DFT results

## trigonal ScYAl₂O₆ in P3̄m1, trigonal
r2SCAN results
volume: 11.1 Å³ per atom